{"compound": "orthorhombic ordered Hf0.5Ti0.5O2", "space_group": "Pmmn, #59", "method": "PET-OMat-S (machine-learned potential)", "atomic volume [Å³/atom]": 11}
{"compound": "orthorhombic AuSbTe2", "space_group": "Amm2, #38", "method": "PBEsol", "atomic volume [Å³/atom]": 26}
{"compound": "orthorhombic intermetallic SrMg2Pd", "space_group": "Cmcm, #63", "method": "PBEsol", "atomic volume [Å³/atom]": 25}
{"compound": "monoclinic intermetallic Mn4Fe8NiPd", "space_group": "C2, #5", "method": "PBEsol", "remark": "doubtful", "atomic volume [Å³/atom]": 11}
{"compound": "Ta2ZnC", "space_group": "R-3m", "method": "rev-vdW-DF2", "atomic volume [Å³/atom]": 14}
{"compound": "4H-GeC", "space_group": "P63mc", "method": "r2SCAN", "atomic volume [Å³/atom]": 12}
{"compound": "tetragonal magnesium beryllium zinc telluride Mg2BeZn2Te5", "space_group": "I-4m2, #119", "method": "HSE06", "atomic volume [Å³/atom]": 29}
{"compound": "monoclinic barium strontium gallium fluoride BaSrGa2F10", "space_group": "C2, #5", "method": "HSE06", "atomic volume [Å³/atom]": 17}
{"compound": "orthorhombic intermetallic Ti2CuAl", "space_group": "Pmmm, #47", "method": "r2SCAN", "atomic volume [Å³/atom]": 15}
{"compound": "WAg", "space_group": "Pm-3m", "method": "MACE-MPA-0 (machine-learned potential)", "atomic volume [Å³/atom]": 17}
{"compound": "MgLi2PbS4", "space_group": "I-42m", "method": "r2SCAN", "atomic volume [Å³/atom]": 23}
{"compound": "monoclinic intermetallic FeRuCo16", "space_group": "C2/m, #12", "method": "r2SCAN", "atomic volume [Å³/atom]": 11}
{"compound": "tetragonal intermetallic PdNiSn2", "space_group": "P4mm, #99", "method": "r2SCAN", "atomic volume [Å³/atom]": 18}
{"compound": "orthorhombic Mg2CdSe2Te", "space_group": "Cmc2_1, #36", "method": "PBEsol", "atomic volume [Å³/atom]": 29}
{"compound": "Ge2Bi2Te5", "space_group": "Cm", "system": "-0.8% biaxial strain in the (100) plane", "method": "MACE-MPA-0 (machine-learned potential)", "atomic volume [Å³/atom]": 33}
{"compound": "U2NiZnSn2", "space_group": "P-6m2", "method": "PBEsol", "atomic volume [Å³/atom]": 19}
{"compound": "tetragonal lithium copper chloride Li2CuCl3", "space_group": "I4/mmm, #139", "method": "SCAN", "atomic volume [Å³/atom]": 17}
{"compound": "tetragonal Ba5Sb2OSe", "space_group": "P4/mmm, #123", "method": "PBEsol", "atomic volume [Å³/atom]": 36}
{"compound": "Na2TlSbO4", "space_group": "I-42m", "method": "SevenNet-l3i5 (machine-learned potential)", "atomic volume [Å³/atom]": 18}
{"compound": "Hf5TaC6", "space_group": "C2/m", "method": "PBEsol", "atomic volume [Å³/atom]": 12}
{"compound": "triclinic intermetallic Pd8Ni3Pt", "space_group": "P1, #1", "system": "+0.8% axial strain in the [100] direction", "method": "r2SCAN", "atomic volume [Å³/atom]": 14}
{"compound": "rhombohedral intermetallic Hg2RhAl3", "space_group": "R-3m, #166", "system": "10 GPa", "method": "PBEsol", "atomic volume [Å³/atom]": 16}
{"compound": "orthorhombic Ti5W3CN3", "space_group": "Imm2, #44", "system": "2 GPa", "method": "PBEsol", "atomic volume [Å³/atom]": 12}
{"compound": "SnFeH", "space_group": "Pmma", "method": "rVV10", "atomic volume [Å³/atom]": 12}